[HSE06] MgCoGeO₄ (Imma): calculated gap between the highest occupied and lowest unoccupied levels = 3.270 eV, largest local magnetic moment (spin contribution) = 2.496 Bohr magnetons
[LDA] GaAlAsSb (R3m), neutral As-on-Ga antisite, under +0.8% of biaxial strain in the (0001) plane (on the ordered crystal's own axes), 28-atom cell: calculated gap between the highest occupied and lowest unoccupied levels = 0.000 eV
[HSEsol] HfSnS₂Se₂ (Pm), neutral Hfᵢ center, 24-atom supercell: calculated gap between the highest occupied and lowest unoccupied levels = 0.070 eV
[HSE06@PBE] BaPbZr2O6 (Amm2), neutral O vacancy (6-fold site), 30-atom cell (remark: doubtful): calculated gap between the highest occupied and lowest unoccupied levels = 0.145 eV